Computed values

Q: What does r2SCAN give for tetragonal Ca₂MgZnN (P4/mmm, no. 123)?
A: The reflectance at 450 nm is 31 %, the reflectance at 550 nm is 25 %, the reflectance at 633 nm is 33 % and the reflectance at 650 nm is 33 %.

Task: estimate the r2SCAN result for hexagonal ordered Hf₀.₅Ti₀.₅Pd₂Al (P6̄m2, no. 187).
Answer: reflectance at 450 nm 45 %, reflectance at 550 nm 49 %, reflectance at 633 nm 54 % and reflectance at 650 nm 53 %

Task: estimate the r2SCAN result for tetragonal Ni₂IrAu (P4/mmm, no. 123).
Answer: reflectance at 450 nm 63 %, reflectance at 550 nm 69 %, reflectance at 633 nm 74 % and reflectance at 650 nm 74 %

Q: What does r2SCAN give for orthorhombic BaMgIn₂Sn (Imm2, no. 44)?
A: The reflectance at 450 nm is 57 %, the reflectance at 550 nm is 59 %, the reflectance at 633 nm is 54 % and the reflectance at 650 nm is 54 %.

Task: estimate the r2SCAN result for SrAgSi3 (I4mm).
Answer: reflectance at 450 nm 56 %, reflectance at 550 nm 54 %, reflectance at 633 nm 54 % and reflectance at 650 nm 53 %

Task: estimate the r2SCAN result for tetragonal ZrPd₂Zn₃ (P4mm, no. 99).
Answer: reflectance at 450 nm 44 %, reflectance at 550 nm 53 %, reflectance at 633 nm 60 % and reflectance at 650 nm 61 %

Task: estimate the r2SCAN result for trigonal NiCuBi₂ (P3̄m1, no. 164).
Answer: reflectance at 450 nm 63 %, reflectance at 550 nm 66 %, reflectance at 633 nm 70 % and reflectance at 650 nm 70 %

Task: estimate the r2SCAN result for Zn5Al4 (I4/mmm).
Answer: reflectance at 450 nm 86 %, reflectance at 550 nm 76 %, reflectance at 633 nm 71 % and reflectance at 650 nm 71 %

Task: estimate the r2SCAN result for trigonal Zr₈C₃N₃S₂ (P3̄m1, no. 164).
Answer: reflectance at 450 nm 37 %, reflectance at 550 nm 57 %, reflectance at 633 nm 60 % and reflectance at 650 nm 62 %

Q: What does r2SCAN give for rhombohedral Hf₄AuC₂N (R3̄m, no. 166)?
A: The reflectance at 450 nm is 43 %, the reflectance at 550 nm is 42 %, the reflectance at 633 nm is 42 % and the reflectance at 650 nm is 45 %.

Q: What does r2SCAN give for monoclinic Y₃Ni₂Cu₄ (C2/m, no. 12)?
A: The reflectance at 450 nm is 58 %, the reflectance at 550 nm is 57 %, the reflectance at 633 nm is 58 % and the reflectance at 650 nm is 58 %.

Q: What does r2SCAN give for V2C (Pnma)?
A: The reflectance at 450 nm is 54 %, the reflectance at 550 nm is 56 %, the reflectance at 633 nm is 57 % and the reflectance at 650 nm is 57 %.